[PBEsol] SrCaAgAs [F-43m, No. 216]: average volume per atom = 25.2 Å³ per atom
[vdW-DF2] Ar [Pm-3n, No. 223]: average volume per atom = 36.2 Å³ per atom
[r2SCAN] Li2AlH5 [P4/mmm, No. 123]: average volume per atom = 10.0 Å³ per atom
[vdW-DF-cx] Mg5Se4Te [R3m, No. 160]: average volume per atom = 27.8 Å³ per atom